{"formula": "Ga2Se2Te", "sg": "I41md", "case": "+1% uniaxial strain along [001], other dimensions held", "xc": "r2SCAN", "calculated bandgap energy [eV]": 2.13}
{"formula": "Hf4CO3", "sg": "P4/mmm", "case": "on the lattice of Hf4CN3", "xc": "HISS", "calculated bandgap energy [eV]": 0.00}
{"formula": "Cs3As2Cl9", "sg": "P-3m1", "xc": "WC", "calculated bandgap energy [eV]": 2.64}
{"formula": "ScRhZn4", "sg": "F-43m", "case": "+2.4% uniaxial deformation along [001]", "xc": "r2SCAN", "calculated bandgap energy [eV]": 0.36}